DFT results

| Formula | Case | Theory | Remark | Result |
|---|---|---|---|---|
| a free-standing (101) film of 5 cation layers cut from tetragonal (P42/nmc) HfO2 | indexed on a 3.6 × 3.6 × 5.2 Å cell, 1×2 cell, bare | one-shot HSE06 on r2SCAN+rVV10 orbitals and geometries | not checked against measurements; it may have no barrier to the lower form; only metastable | surface energy (mean of both faces) 1.17 J/m2; E$_{rel}$ (reference: bulk monoclinic P21/c) 482.3 meV per cation |
| a free-standing (110) film of 8 cation layers cut from polar orthorhombic (Pca21) Hf0.5Zr0.5O2 | polar axis c, Hf and Zr in alternate planes, with 1 × (O replaced by NH) on each face per 37 Å² cell | LDA on r2SCAN+rVV10 geometries | not checked against measurements | surface energy (mean of both faces, relative to the crystal and free NH3 and H2O at 0 K) 2.24 J/m2; total energy referenced to the monoclinic (P21/c) bulk crystal and isolated NH$_{3}$ and H$_{2}$O at T = 0 K 688.1 meV per cation; parent-crystal ΔE vs. bulk monoclinic (P21/c) 43.9 meV per cation; ΔE$_{rxn}$ of the bare slab with NH$_{3}$, evolving H$_{2}$O, per O exchanged for NH (negative if exothermic) 1.054 eV |